Calculated properties

Within hybrid DFT (HSE06), a Si dangling bond (backed by three C) with added S near the interface of nitrided SiO2 on the polar faces of 4H-SiC (0.7 Å into the 4H-SiC from interface 1, the Si face, (0001), of 4H-SiC against nitrided SiO2) (remark: one site in one model; a lower structure may be missing; the passivant also bonds to other atoms; its depth differs with its charge; this method missed its lab check) is found to have a thermodynamic transition level ε(+1/0) relative to the 4H-SiC valence band maximum of 0.67 eV.